Computed values

r2SCAN predicts that ordered Hf<sub>0.5</sub>Zr<sub>0.5</sub>O<sub>2</sub> in Pban (remark: doubtful: it includes the strain energy of another functional's geometry) has a ΔE<sub>f</sub> of -3.8 eV/atom.